First-principles data

At the SCAN level, an atomically thin sheet of GaS shows an electron affinity (EA) of 3.7 eV.
According to HSE06 hybrid DFT, an atomically thin sheet of Zr2HfSe6 has an electron affinity (EA) of 4.9 eV.
According to HSE03, a sheet of Sn3SSe5 (remark: doubtful) has an electron affinity (EA) of 5.1 eV.
At the DFT-LDA level, an atomically thin sheet of Sn4S5Se3 (remark: doubtful) shows an electron affinity (EA) of 5.4 eV.
At the PW91 level, an atomically thin sheet of CoBrCl shows an electron affinity (EA) of 6.0 eV.
According to DFT (PBEsol), an atomically thin sheet of GaTe (uniaxial Δa/a0 = -0.75%, with a the shortest lattice vector) has an electron affinity (EA) of 3.8 eV.
According to rSCAN, an atomically thin sheet of Ge2SSe3 (lattice fixed to that of Sn2SSe3) (remark: doubtful) has an electron affinity (EA) of 6.2 eV.
According to r2SCAN+SOC, a sheet of Sn2AsPCl2 (remark: doubtful) has an electron affinity (EA) of 4.1 eV.
At the DFT (PBEsol) level, an atomically thin sheet of SiP shows an electron affinity (EA) of 4.1 eV.
At the DFT (PBE) level, a sheet of HfSnS4 shows an electron affinity (EA) of 6.2 eV.
At the r2SCAN meta-GGA level, an atomically thin sheet of AlSe (lattice fixed to that of GaSe) shows an electron affinity (EA) of 3.8 eV.
At the DFT-LDA level, an atomically thin sheet of GaInSe2 (remark: doubtful) shows an electron affinity (EA) of 4.6 eV.
At the HSE06@PBE level, an atomically thin sheet of PtSe2 (uniaxial ΔL/L0 = +4% along the in-plane direction orthogonal to a shortest lattice vector) shows an electron affinity (EA) of 4.3 eV.
According to DFT (PBE), a sheet of WMoO6 (-0.8% biaxial strain in its plane) (remark: doubtful) has an electron affinity (EA) of 7.0 eV.
According to r2SCAN+rVV10, an atomically thin sheet of BiSbTe3 (in-plane strain: +1.6%, biaxial) has an electron affinity (EA) of 4.5 eV.
According to DFT (PBEsol), an atomically thin sheet of PbFI (in-plane strain: -1.5%, biaxial) has an electron affinity (EA) of 4.1 eV.